Formula; Symmetry; System; Functional; Result
cadmium zinc tin oxide (CdZnSn₂O₆); R3; -; RPBE; calculated band gap E_g 1.44 eV
ordered InCl₀.₅Br₀.₅; Amm2; -; PET-MAD-S 1.6 (machine-learned potential); average volume per atom 30.9 Å3/atom
cesium magnesium fluoride; Pm-3m; +1.5% strain applied along the [111] axis; r2SCAN meta-GGA; hole conductivity effective mass (directional harmonic mean) 1.309 m₀
TaTiSi2; Cmmm; +0.8% biaxial strain in the (010) plane; DFT-LDA; average volume per atom 14.7 Å3/atom